Calculated properties

amorphous In-Ga-Zn-O (In:Ga:Zn = 5:1:6), O atom (bonded to 1 In and 3 Zn; 2.89 Å from the defect) at interstitial H (charge +1; as a hydroxyl; nearest metals In at 2.6 Å, Zn at 2.7 Å, In at 2.8 Å, In at 2.8 Å and Ga at 2.9 Å) by HSE06 on r²SCAN geometries (remark: such values missed their lab check; a learned potential made the glass) → quadrupole coupling C_Q of ¹⁷O -1.60 MHz
GaP in F-43m, interstitial Ni at the Ga core of the Lomer edge dislocation, Burgers vector 1/2⟨110⟩, line along ⟨110⟩, glide plane (001), core structure: 5/7 ring, one defect per 15.4 Å of line by HSE06 on r²SCAN geometries (remark: the same calculation in r2SCAN missed its lab check in Si; the crystal between the cell's cores is strongly sheared) → binding energy to the dislocation (positive if they attract, charge 0) 0.66 eV
decomposition of CHCHNH* into CHCHN* and H* over Ni/Si-terminated NiSi(010) (lattice constants ordered b < a < c) by rev-vdW-DF2 (remark: not checked against measurements) → reaction energy (each species adsorbed separately) 0.20 eV
Si52N56H16 supercell representing Si-rich amorphous SiN:H with 13 at% H, one He atom, at one cell's lowest site, centred 2.74 Å from the nearest atom of the undisturbed glass, closest contact He to H 2.75 Å by r²SCAN+rVV10 (remark: not checked against measurements; the glass is a bond-switching model) → solution energy (from the free gas, negative if bound) -0.04 eV, zero-point correction to the solution energy 0.02 eV
2H-MoSe2 (space group P63/mmc) with Cl replacing 2.08% of the Se atoms (6.7×10²⁰ cm⁻³), bulk layered crystal, periodic array of neutral dopants, at the undoped r2SCAN+rVV10 lattice, site symmetry 3m, no spin-orbit coupling by LAK on r²SCAN+rVV10 geometries (remark: not checked against measurements; another form is close in energy, and other methods may prefer it; its carriers are neither clearly free nor bound) → theoretical mean energy of the majority-spin impurity band in the gap (above the valence band edge) 1.03 eV, theoretical bottom of the majority-spin impurity band in the gap (above the valence band edge) 0.86 eV, theoretical top of the majority-spin impurity band in the gap (above the valence band edge) 1.11 eV, filling of the majority-spin impurity band in the gap 53 %, share on Cl of the majority-spin impurity band in the gap 5 %, share on Cl's neighbors of the majority-spin impurity band in the gap 60 %
Si3H8* → SiH3SiH2* + SiH3* on CO-precovered (3.4 nm⁻²) Co/Si-terminated CoSi(100), 1.17 nm² cell by rev-vdW-DF2 (remark: the barrier may be too low, as DFT didn't follow the whole path) → Si-Si distance in the transition state (breaking bond) 3.44 Å, magnitude of the transition state's imaginary frequency (rigid slab) 67 cm-1, net Bader charge on the adsorbate in the transition state 0.32 e, zero-point correction to the forward barrier 0.02 eV
CaF2 in Fm-3m, cubic, diffusion of interstitial Al, path: the lowest for long-range travel, charge +1 by hybrid DFT (HSE06) (remark: a rival form or path lies close; not checked against measurements) → migration volume (positive if pressure raises the barrier) 3.3 Å³, slope of the migration barrier with tensile biaxial strain in the (001) plane (minimum over orientations) -45 meV/%, slope of the migration barrier with tensile biaxial strain in the (001) plane (maximum over orientations) -15 meV/%, slope of the migration barrier with tensile strain under uniaxial stress along [110] (minimum over orientations) -92 meV/%, slope of the migration barrier with tensile strain under uniaxial stress along [110] (maximum over orientations) 69 meV/%
the reactant complex of the gas-phase ligand exchange CoCl2 + SiH2Cl2 → CoHCl + SiHCl3, quartet by PBE0-D3(BJ)//ωB97X-D3(BJ) (remark: not checked against measurements) → enthalpy at 298 K relative to the separated reactants -40.7 kJ/mol
TiN(001)/a-SiO2/TiN(001) stack with 1.7 extra O atoms per nm², Ti atom (bonded to 6 N at 1.98 to 2.37 Å; bonded to the added N; in the electrode's outer plane) at N on O's site (1.9 Å into the amorphous SiO2 from the electrode's outer plane) in a stack by PBEsol ΔSCF on r²SCAN geometries (remark: atoms' shifts narrowly missed their lab check; one small model of the interface) → core-level Ti 2p3/2 binding energy (from the Fermi level, calibrated to one measured line) 455.69 eV, core-level Ti 2p binding-energy shift (relative to the mean line inside the electrode without the defect) 0.14 eV, initial-state part of the Ti 2p shift (relative to the mean line inside the electrode without the defect) 0.05 eV, final-state (screening) part of the Ti 2p shift (relative to the mean line inside the electrode without the defect) 0.09 eV
HCHO* → HCO* + H* on Ru(0001) precovered with 11.8 O/nm², 1.02 nm² cell by optB88-vdW//rev-vdW-DF2 (remark: the same calculation in rev-vdW-DF2 missed its lab check on clean surfaces' barriers; the barrier may be too high, as the path starts above the reactants' lowest state) → activation barrier from the adsorbed reactant 0.71 eV, reverse activation barrier from the separately adsorbed products 0.67 eV, energy of the transition state less that on the clean surface, both relative to the gas 1.40 eV
Janus MoSSe homobilayer with atomic sequence S-Mo-Se-Se-Mo-S and stacking sequence AbA BcB from bottom to top, under a vertical pressure of 1 GPa, sites lettered from the bottom, anions in capitals by HSE06 on r²SCAN+rVV10 geometries (remark: not checked against measurements) → valence band maximum relative to the vacuum above (at Γ) -6.260 eV, share of the valence band maximum on layer 1 from the bottom 45 %, share of the valence band maximum on layer 2 from the bottom 55 %, conduction band minimum relative to the vacuum above (at K) -4.467 eV, share of the conduction band minimum on layer 1 from the bottom 100 %, share of the conduction band minimum on layer 2 from the bottom 0.00 %
gaseous SnCl3(OPh), name: trichloro(phenoxo)tin by G0W0@ωB97X-D3(BJ)//ωB97X-D3(BJ) (remark: not checked against measurements) → binding energy of occupied level 2 (counted from the highest, with levels of like energy grouped) 9.5 eV, binding energy of occupied level 3 (counted from the highest, with levels of like energy grouped) 11.4 eV, binding energy of occupied level 4 (counted from the highest, with levels of like energy grouped) 12.3 eV, binding energy of occupied level 5 (counted from the highest, with levels of like energy grouped) 12.4 eV, binding energy of occupied level 6 (counted from the highest, with levels of like energy grouped) 12.6 eV, binding energy of occupied level 7 (counted from the highest, with levels of like energy grouped) 12.7 eV
amorphous-phase In2O3, O atom (bonded to 3 In; 2.87 Å from the defect) at two interstitial H from a split H2 (charge 0; as one H on metal and a hydroxyl; the metals nearest to either H are In at 1.9 Å, In at 2.1 Å, In at 2.6 Å, In at 2.6 Å and In at 3.1 Å) by DFT (r2SCAN) (remark: such values missed their lab check; a learned potential made the glass; includes a lasting rearrangement of the glass) → quadrupole coupling C_Q of ¹⁷O 5.32 MHz, field-gradient asymmetry η 0.45
w-AlN, (Li_Al + Be_Al) complex, charge -1, spin 1, about C1 symmetry, nucleus: Al with 4 N at 1.85 to 1.92 Å, 3.09 Å from the atom with the most spin by r²SCAN on HSE06 geometries (remark: the isotropic part lacks core polarization) → isotropic ²⁷Al hyperfine coupling a -12.3 MHz, axial ²⁷Al hyperfine coupling b (A∥ = a + 2b) 0.37 MHz
Hf on Ti's site in amorphous Ti42Si8N50, mean over sites by DFT (r2SCAN) (remark: not checked against measurements; a learned potential made the glass) → substitution energy (against bulk Hf and bulk Ti) 0.11 eV
InGaZnO4 (amorphous, low density, 4.75 g/cm³), Ga atom (neighbours O at 1.79, 1.82, 1.83 and 1.85 Å; nearest metal Ga at 2.91 Å; 4.41 Å from the defect) at an O vacancy holding one H (charge 0; as H on metal; the missing O was bonded to 2 In and 1 Ga; nearest metals Ga at 1.8 Å, In at 2.3 Å, Zn at 2.9 Å, In at 3.0 Å and Ga at 3.1 Å) by LAK on r²SCAN geometries (remark: a learned potential made the glass; this form is never the stable one in HSE06) → net s spin on the atom (in its PAW sphere) 0.003 electrons, net p spin on the atom (in its PAW sphere) 0.005 electrons, net d spin on the atom (in its PAW sphere) 0.001 electrons
zinc blende Si0.5Ge0.5, Y_Si, an ordered alloy, charge 0, spin 1/2, about Cs symmetry, nucleus: Si with 4 Ge at 2.39 to 2.42 Å and 1 Y at 3.33 Å, 2.39 Å from the atom with the most spin by r²SCAN on HSE06 geometries (remark: sensitive to the k-mesh) → net spin on the atom (in its Voronoi cell) 0.011 electrons
α-BeO, (Li_Be + B_Be) complex, charge 0, atom: Li with 4 O at 1.80 to 1.86 Å, part of the defect by HSE06 ΔSCF on r²SCAN geometries (remark: such values missed their lab check, which had only other elements) → core-level Li 1s binding-energy shift (relative to Li on Be's site at charge -1) 0.80 eV
zinc blende AlN with Sr on 16.7% of the cation sites and Si on 16.7% of the cation sites, stress-free, one quasi-random Al32Sr8Si8N48 cell by HSE06 on r²SCAN+rVV10 geometries (remark: this method missed its lab check) → theoretical band gap (counting any defect levels) 3.03 eV
(-111)-oriented monoclinic ZrO2 after surface hydroxylation (4.5 × 10¹⁴ OH/cm² in bridging sites), intact adsorbed acetone, coverage 0.75 per nm² by r²SCAN on r²SCAN+rVV10 geometries (remark: a bond of the surface opens) → shift of the vacuum level by the adsorbate (relative to the adsorbate-free surface) -0.21 eV
alpha-GaN, (Zn_Ga + Fe_Ga) complex, charge -1, spin 5/2, about Cs symmetry, nucleus: N with 2 Ga at 1.91 Å, 1 Fe at 1.92 Å and 1 Zn at 2.03 Å, 1.92 Å from the atom with the most spin by DD-PBE0 on HSE06 geometries (remark: the sign means little, as η is near 1) → quadrupole coupling eQVzz/h of ¹⁴N 0.72 MHz
beta-Ga2O3 in C2/m, Ca on Ga's site next to interstitial Li, charge 0, on the Ga site with 6 O at 1.94 to 2.07 Å by DFT (r2SCAN) → Bader charge of O (one atom 4.4 Å from the defect's centre) -1.32 e
hafnon (HfSiO4), (Y_Hf + F_O) complex, charge -1, spin 1/2, about Cs symmetry, nucleus: Si with 4 O at 1.64 to 1.68 Å, 2.89 Å from the atom with the most spin by hybrid DFT (HSE06) (remark: this charge is never the stable one) → net spin on the atom (in its Voronoi cell) 0.116 electrons, net s spin on the atom (in its PAW sphere) 0.003 electrons, net p spin on the atom (in its PAW sphere) 0.016 electrons, net d spin on the atom (in its PAW sphere) 0.015 electrons
ordered Hf0.5Zr0.5O2 in Pc, monoclinic, (F_O + F_O) complex, polar orthorhombic phase, Hf and Zr in alternate (001) planes, charge -1, spin 1/2, on the O site with 1 Hf and 2 Zr at a mean 2.11 Å and the O site with 1 Hf and 2 Zr at a mean 2.11 Å, about C1 symmetry, nucleus: O with 2 Hf at 2.04 to 2.07 Å and 2 Zr at 2.18 to 2.83 Å, 2.18 Å from the atom with the most spin by hybrid DFT (HSE06) (remark: this charge is never the stable one) → principal ¹⁷O hyperfine value (smallest in size) 0.06 MHz, principal ¹⁷O hyperfine value (middle in size) -1.45 MHz, principal ¹⁷O hyperfine value (largest in size) -17.8 MHz, core-polarization part of the isotropic ¹⁷O hyperfine coupling 3.48 MHz